Calculated properties

Compound	Symmetry	Case	Method	Remark	Substitution energy [eV]
Au	Fm-3m	Ir substituting for Au, 1 in 27	vdW-DF2	doubtful: it includes the strain energy of another functional's geometry	1.24
L12 NbRu3	Pm-3m	La substituting for Nb, 1 in 8	PBEsol	doubtful	2.13
Nb8Fe2PdSb4	C2, monoclinic	hafnium dopant on a niobium site (HfNb), 1 in 16	PBEsol	-	-0.38
Sc2Ir6B	Fm-3m	Nb substituting for Sc, 1 in 8	HSE06	-	0.10
ordered Mg0.5Zn0.5Ga2O4	C2/m, monoclinic	silicon dopant on a gallium site (SiGa) (4-fold site), 1 in 8	SevenNet-l3i5 (machine-learned potential)	-	-0.71
TiMoSTe3	P3m1	Ta substituting for Ti, 1 in 4	r²SCAN+rVV10	-	1.05
TaNi6Ga	P4/mmm, tetragonal	niobium dopant on a tantalum site (NbTa), 1 in 4	mBEEF	doubtful: it includes the strain energy of another functional's geometry	0.29
BeAg2SnTe4	I-42m, tetragonal	lead dopant on a silver site (PbAg), 1 in 8	PBEsol	-	0.49
MnPd11	Immm	Cu substituting for Pd (site 2 of 5), 1 in 33	PBEsol	not the ground state	-0.14
ordered GeS0.2Se0.6Te0.2	R3m, rhombohedral	tin dopant on a germanium site (SnGe) (next to 3 S), 1 in 20	optB86b-vdW	doubtful: it includes the strain energy of another functional's geometry	-0.41
Cd2AlBiO6	R3, rhombohedral	zinc dopant on a cadmium site (ZnCd) (site 2 of 2), 1 in 8	PET-OMat-S (machine-learned potential)	-	-0.20
AuTlS2	P4/mbm, tetragonal	nickel dopant on a gold site (NiAu), 1 in 8	HSE06	doubtful: it includes the strain energy of another functional's geometry	-0.35
LaY2Ga6	P-31m, trigonal	germanium dopant on a gallium site (GeGa), 1 in 18	LDA	doubtful: it includes the strain energy of another functional's geometry	-0.17
Mg6Pd2Cu	P-3m1, trigonal	gold dopant on a copper site (AuCu), 1 in 4	PBEsol	-	-1.13
bridgmanite (MgSiO3)	Pnma	H substituting for O (4-fold site), 1 in 24	LDA	doubtful: it includes the strain energy of another functional's geometry	7.50
BaHgSnS4	Ama2, orthorhombic	lead dopant on a barium site (PbBa), 1 in 4	r2SCAN	-	4.20